Simulation summary

Zr_Mo defect in a free-standing 2H-MoTe2 monolayer by HSE06 (remark: a charge is only barely stable) => most stable charge with Fermi level in mid gap -1 e, highest stable charge 1 e, lowest stable charge -2 e
W_Se–V_Se complex with both defects in the same Se plane of free-standing monolayer 2H-WSe2 by rev-vdW-DF2 => most stable charge with Fermi level in mid gap 0.00 e
Nb on Mo's site in free-standing monolayer MoS2 (2H) under 4% biaxial tension by HSE06 => most stable charge with Fermi level in mid gap -1 e, highest stable charge 0.00 e, lowest stable charge -1 e
sodium adatom on free-standing monolayer hexagonal BN by r2SCAN+rVV10 (remark: a further charge may be stable) => most stable charge with Fermi level in mid gap 0.00 e